Computed values

crystal; symmetry; system; theory; remark; result
Bi2Se3; -; substitutional antimony impurity at the selenium site (3-fold site) in a sheet, 8.33% Sb substitution; DFT (PBEsol); doubtful: the moment doesn't fit the electron count, so bands are partly filled on this k-mesh; "net spin moment of the cell 0.776 μB; largest spin moment on one atom 0.095 μB"
In3PAs2; I-4m2; neutral As interstitial, under -1.5% of biaxial strain in the (001) plane, 30-atom cell; DFT (PBE); doubtful: the moment doesn't fit the electron count, so bands are partly filled on this k-mesh; "net spin moment of the cell 0.750 μB; largest spin moment on one atom 0.126 μB"
K3As; P63/mmc; substitutional germanium impurity at the arsenic site, on 1 of 6 sublattice sites; DFT (PBEsol); doubtful: the moment doesn't fit the electron count, so bands are partly filled on this k-mesh; "net spin moment of the cell 1.249 μB; largest spin moment on one atom 0.304 μB"
Al2InP3; P3m1; substitutional germanium impurity at the aluminum site (site 2 of 2), on 1 of 8 sublattice sites; B3LYP; doubtful; "net spin moment of the cell 0.500 μB; largest spin moment on one atom 0.015 μB"
AlBN2; P-4m2; Pb substituting for Al, 1 in 8; DFT-LDA; -; "net spin moment of the cell 0.995 μB; largest spin moment on one atom 0.129 μB"
SnTiSe4; P3m1; neutral interstitial tin, 24-atom host supercell; PW91; doubtful; net spin moment of the cell 0.016 μB
HfGeO4; Cmmm; neutral Hf vacancy, 24-atom cell; DFT-LDA; -; "net spin moment of the cell 0.001 μB; largest spin moment on one atom 0.002 μB"
GaInSeTe; P3m1; substitutional phosphorus impurity at the tellurium site (next to 3 In), 25% P substitution; DFT-LDA; doubtful; "net spin moment of the cell 0.119 μB; largest spin moment on one atom 0.044 μB"
rutile SnO2; -; neutral tin vacancy defect, 24-atom host supercell; DFT (PBEsol); -; "net spin moment of the cell 3.992 μB; largest spin moment on one atom 0.563 μB"
zinc-blende SiGe; F-43m; neutral fluorine at an interstitial site, 32-atom host supercell; WC; doubtful; "net spin moment of the cell 0.003 μB; largest spin moment on one atom 0.001 μB"
ZnCdMgO3; Cm; neutral cadmium vacancy defect (site 1 of 2), 36-atom host supercell; r2SCAN meta-GGA; -; "net spin moment of the cell 2 μB; largest spin moment on one atom 0.318 μB"
NbSe2Br2; -; substitutional titanium impurity at the niobium site in a sheet, on 1 of 6 sublattice sites; DFT (PBEsol); -; "net spin moment of the cell 1 μB; largest spin moment on one atom 0.349 μB"